CdPd$_{2}$Ce$_{2}$ in P4/mbm by PBEsol => DOS within ~0.2 eV of E$_{F}$ 2.826 states/eV per atom, near-E$_{F}$ spin polarization 54.62 %, largest on-site spin moment 0.478 μB
(110) Ti$_{8}$C$_{3}$N$_{2}$ surface in C2/m, 15.4 Å film by r2SCAN => work function φ 3.3 eV
CuS2 in Pa-3, neutral Cu vacancy, 24-atom cell by r2SCAN (remark: doubtful: the average over energy may be far from the value at the Fermi level itself, and can even change the other way) => DOS within ~0.4 eV of E$_{F}$ 0.480 states/eV per atom
(100) Al$_{2}$AuBaGe surface in I4mm, 13.3 Å film by PBEsol => surface energy γ 0.9 J/m^2
Al$_{2}$TaTi$_{3}$C$_{2}$ in P3m1, substitutional Nb on the Ti site (site 2 of 3), 1 in 12 by PET-MAD-S 1.6 (machine-learned potential) => ΔE$_{sub}$ 0.2 eV
(100) MoTi$_{3}$C$_{4}$ surface in I4/mmm, 6.4 Å film by PBEsol => work function φ 3.9 eV
(10-10) Fe$_{3}$As surface in P6$_{3}$/mmc, 8.7 Å film by HSE03 => calculated VBM–CBM gap 0.0 eV
Ni$_{9}$PtFeMn in Amm2 by PBEsol => magnetic moment per atom 1.0 Bohr magnetons per atom
post-perovskite IrCaO$_{3}$, substitutional Al on the Ir site, 1 in 6 by r²SCAN+SOC => DOS within ~0.4 eV of E$_{F}$ 0.409 states/eV per atom
(001) CuZrLa surface in Cmcm, 4.9 Å film by HSE06 => DOS within ~0.2 eV of E$_{F}$ 1.073 states/eV per atom
BaZrO3 in Imma, Ta substituting for Zr, 1 in 8 by OFR2 (remark: doubtful) => net μ$_{spin}$ per cell 0.253 μB, largest on-site spin moment 0.055 μB
(101) Al$_{2}$Ca$_{3}$O$_{6}$ surface in I4/mmm, 10.8 Å film by HSE06 => calculated E$_{g}$ (direct) 4.931 eV